Calculated properties

With LDA+U, we obtain for LiCuAg6O4 (C2, no. 5) (ε_biax = +2% in the (010) plane) a calculated VBM–CBM gap of 0.29 eV.